Simulation summary

Task: estimate the RPBE//rev-vdW-DF2 result for SiCl$_{2}$SiCl$_{3}$ surface species on an WSi$_{2}$(112) slab (tetragonal, Si-terminated) (remark: the same calculation in rev-vdW-DF2 missed its lab check; some starts fell apart, so it may be short-lived).
Answer: formation energy relative to HCl(g), SiH$_{4}$(g) and H$_{2}$(g) -3.78 eV

Q: What does rev-vdW-DF2 give for surface-bound SiH$_{2}$F on PtSi (011) in the b < a < c axis setting, Si-terminated (remark: this method missed its lab check)?
A: The formation energy relative to HF(g), SiH$_{4}$(g) and H$_{2}$(g) is -1.97 eV.

Task: estimate the rev-vdW-DF2 result for Ru(Me-amd)2(CO) adsorbed on Al-terminated RuAl(100) (Me-amd: N,N'-dimethylacetamidinate) (remark: this method missed its lab check).
Answer: formation energy (reference states: Ru(s), CH$_{4}$(g), NH$_{3}$(g), H$_{2}$O(g), H$_{2}$(g)) 6.89 eV

Task: estimate the optB88-vdW//rev-vdW-DF2 result for Ru(Me-amd)(CO)2 adsorbed on Ru(0001) (Me-amd: N,N'-dimethylacetamidinate) (remark: the same calculation in rev-vdW-DF2 missed its lab check).
Answer: formation energy (reference states: Ru(s), CH$_{4}$(g), NH$_{3}$(g), H$_{2}$O(g), H$_{2}$(g)) 5.01 eV

Task: estimate the DD-PBE0 result for oxygen vacancy in amorphous In–Ga–Zn–O (In:Ga:Zn = 5:1:3) (averaged over sites, E$_{F}$ = CBM, ½O$_{2}$ reference) (remark: a learned potential made the glass; not checked against measurements).
Answer: formation energy of the defect in the +2 charge state 3.21 eV

Task: estimate the HISS result for molecular N$_{2}$ at an interstitial site in a-InGaZnO$_{4}$ with a reduced density of 4.75 g/cm³ (void-adjacent site where it sits as molecular N$_{2}$ in charge state 0, one N bonded to Zn at 2.35 Å and the other to no metal, E$_{F}$ at the CBM, relative to N$_{2}$ gas) (remark: a learned potential made the glass; not checked against measurements; without dispersion; one site in one model).
Answer: formation energy of the defect in the 0 charge state -0.11 eV

Task: estimate the rev-vdW-DF2 result for cyclo[CCCHCHCCCHCH]* on Al/Ir-terminated IrAl(110) (remark: this method missed its lab check).
Answer: reaction energy of formation from gaseous CH$_{4}$ and gaseous H$_{2}$ 9.98 eV

Task: estimate the r2SCAN+rVV10//rev-vdW-DF2 result for the CCNH adsorbate on the Ni/Si-terminated NiSi(111) facet (remark: the same calculation in rev-vdW-DF2 missed its lab check).
Answer: formation energy relative to CH$_{4}$(g), NH$_{3}$(g) and H$_{2}$(g) 3.06 eV

Q: What does rev-vdW-DF2 give for PO on the Si-terminated (110) surface of Mo$_{3}$Si (remark: this method missed its lab check)?
A: The formation energy relative to H$_{2}$O(g), PH$_{3}$(g) and H$_{2}$(g) is -1.22 eV.

Q: What does DFT-HSE06 give for a-InGaZnO (In:Ga:Zn = 4:2:3) with one O atom replaced by F (½F$_{2}$ and ½O$_{2}$ reservoirs, electron chemical potential at the CBM, O site with Ga/Zn/In bonds of 1.80/1.89/2.14 Å in the defect-free cell) (remark: a learned potential made the glass; not checked against measurements; one site in one model; the ion has left its site, so it's more like an interstitial near a neutral vacancy)?
A: The formation energy of the defect in the -1 charge state is 0.70 eV.

Task: estimate the HISS result for extra O atom at an interstitial site near the amorphous Al$_{2}$O$_{3}$/amorphous InGaZnO$_{4}$ interface (0.5 Å from interface 1 in a-InGaZnO$_{4}$, bonded to 1 O for q = +2 and to 2 Ga + 1 Zn for q = -2, E$_{F}$ at the VBM of a-InGaZnO$_{4}$, relative to O$_{2}$ molecules) (remark: one site in one model; includes a wider rearrangement of the stack; the defect moves or rebonds away from this site; not checked against measurements).
Answer: formation energy, charge state -1 3.72 eV

Task: estimate the HSE06 (relaxed in HSE06) result for interstitial F in amorphous Ga-Zn oxide (Ga:Zn = 5:1) (at a site where it rests at charge -1 as a fluoride ion, with F bonded to Ga at 1.96 Å, Ga at 2.00 Å, Fermi level at the conduction band minimum, against ½F2) (remark: a learned potential made the glass; not checked against measurements; one site in one model).
Answer: formation energy of the defect in the -1 charge state -3.65 eV

Task: estimate the DFT-HSE06 result for extra H atom at an interstitial site near the amorphous Al$_{2}$O$_{3}$/amorphous In$_{3}$GaZn$_{2}$O$_{8}$ interface (0.5 Å from interface 2 on the amorphous Al$_{2}$O$_{3}$ side, bonded to 1 O when charged +1 and to 1 In + 1 Zn when charged -1, E$_{F}$ at the valence-band top of amorphous In$_{3}$GaZn$_{2}$O$_{8}$, relative to molecular H$_{2}$) (remark: one site in one model; not checked against measurements).
Answer: formation energy, charge state 0 2.76 eV and formation energy, charge state -1 3.89 eV

Q: What does RPBE//rev-vdW-DF2 give for BOC(CH3)(CHC(CH3)(O)) adsorbed on Ir(211) (remark: the same calculation in rev-vdW-DF2 missed its lab check)?
A: The E$_{f}$ (vs. BH$_{3}$(g), H$_{2}$O(g), CH$_{4}$(g), H$_{2}$(g)) is 3.25 eV.

Task: estimate the rev-vdW-DF2 result for MoO$_{2}$(acac) on Mo(111) (acac: acetylacetonate) (remark: this method missed its lab check).
Answer: formation energy relative to Mo(s), CH$_{4}$(g), H$_{2}$O(g) and H$_{2}$(g) -0.26 eV

Q: What does optB88-vdW//rev-vdW-DF2 give for atomic C adsorbed on Rh(111) precovered with 9.9 CO per nm² (1.01 nm² cell) (remark: the same calculation in rev-vdW-DF2 missed its lab check on clean surfaces)?
A: The reaction energy of formation from gaseous CH$_{4}$ and gaseous H$_{2}$ is 2.15 eV and the adsorption energy relative to that on the clean surface (positive = destabilized) is 0.69 eV.

Task: estimate the DFT-r2SCAN result for interstitial Cl in amorphous Ga-Zn oxide (Ga:Zn = 1:5) (at a site where it rests at charge -1 as a chloride ion, with Cl bonded to Zn at 2.37 Å, Zn at 2.41 Å, Zn at 2.81 Å, Fermi level at the conduction band minimum, against ½Cl2) (remark: a learned potential made the glass; not checked against measurements; one site in one model).
Answer: formation energy of the defect in the -1 charge state -1.26 eV

Task: estimate the r2SCAN+rVV10//rev-vdW-DF2 result for SiH2F adsorbed on Si-terminated IrSi(011) (axes b < a < c) (remark: the same calculation in rev-vdW-DF2 missed its lab check; some starts fell apart, so it may be short-lived).
Answer: formation energy relative to HF(g), SiH$_{4}$(g) and H$_{2}$(g) -2.99 eV

Task: estimate the RPBE//rev-vdW-DF2 result for cyclo[CH$_{2}$CH$_{2}$CHCHCH]* on Co/Si-terminated CoSi$_{2}$(110) (remark: the same calculation in rev-vdW-DF2 missed its lab check).
Answer: reaction energy of formation from gaseous CH$_{4}$ and gaseous H$_{2}$ 5.83 eV

Task: estimate the DFT-HSE06 result for a-InGaZnO (In:Ga:Zn = 1:3:2) with one O atom replaced by N (Fermi level at E$_{c}$, reference states 1/2 N$_{2}$ and 1/2 O$_{2}$, first shell of the O site before defect formation: Ga 1.79 Å, Zn 1.94 Å, Zn 2.10 Å, In 2.41 Å) (remark: a learned potential made the glass; not checked against measurements, and a related check on crystals missed; one site in one model; includes a lasting rearrangement of the glass).
Answer: formation energy of the defect in the +1 charge state 5.71 eV

Task: estimate the HISS result for an O vacancy near the interface of amorphous HfO2 on amorphous InGaZnO4 (6.4 Å into the amorphous InGaZnO4 from interface 1, at a site bonded to 1 Ga + 2 In + 1 Zn, Fermi level at the VBM of amorphous InGaZnO4, against O2 molecules) (remark: one site in one model; not checked against measurements).
Answer: formation energy, charge state +1 2.02 eV and formation energy, charge state 0 4.59 eV

Task: estimate the HISS result for interstitial O in amorphous In-Ga-Zn oxide (In:Ga:Zn = 10:1:1) (at a site where it rests at charge 0 as a peroxide ion, with O bonded to In at 2.29 Å, In at 2.37 Å, and O bonded to Zn at 2.07 Å, In at 2.18 Å, In at 2.30 Å, Fermi level at the conduction band minimum, against ½O2) (remark: a learned potential made the glass; not checked against measurements, and a related check on crystals missed; a single hole may be bound too weakly; one site in one model).
Answer: formation energy of the defect in the -1 charge state -0.07 eV

Task: estimate the DFT-HSE06 result for a-InGaZnO (In:Ga:Zn = 2:1:1) with one O atom replaced by N (O site initially coordinated by four In (2.10, 2.17, 2.19, 2.38 Å), Fermi level at the CBM, chemical potentials from ½N$_{2}$ and ½O$_{2}$) (remark: a learned potential made the glass; not checked against measurements, and a related check on crystals missed; a single hole may be bound too weakly; one site in one model).
Answer: formation energy of the defect in the 0 charge state 4.68 eV

Task: estimate the DFT-r2SCAN result for N on O's site in amorphous In-Ga-Zn oxide (In:Ga:Zn = 2:1:3) (at an O site originally bonded to In at 2.05 Å, Zn at 2.16 Å, In at 2.28 Å, In at 2.29 Å, Fermi level at the conduction band minimum, against ½N2 and ½O2) (remark: a learned potential made the glass; not checked against measurements, and a related check on crystals missed; a single hole may be bound too weakly; one site in one model).
Answer: formation energy of the defect in the 0 charge state 4.72 eV